First-principles data

TaHfSr2O6 (space group #123) by r2SCAN meta-GGA => calculated band-gap energy 0.00 eV